DFT results

- one Ag adatom on freestanding perfect 1H-MoS₂ monolayer with the in-plane lattice expanded by 4% biaxially, where it lands: r2SCAN+rVV10 Bader charge of Ag 0.56 e, shortest Ag-S distance 2.56 Å, shortest Ag-Mo distance 3.18 Å
- one Ag atom on a free-standing 1H-WSe₂ sheet with an O impurity on one Se site of the upper surface, where it lands from below: r2SCAN+rVV10 Bader charge of Ag 0.12 e, Hirshfeld moment of Ag 0.56 μB, net spin moment 1 μB, shortest Ag-Se distance 2.86 Å
- W₂C (space group P3̄1m, No. 162), Ag diffusion by exchange with a vacancy, on W's site, paired with a vacancy of W: r2SCAN Bader charge of Ag (in the lowest state) 0.15 e, magnetic moment of Ag (in the lowest state) 0.0 μB, relaxation volume (in the lowest state) -2.3 Å³, shortest Ag-C distance (in the lowest state) 2.24 Å, shortest Ag-W distance (in the lowest state) 2.74 Å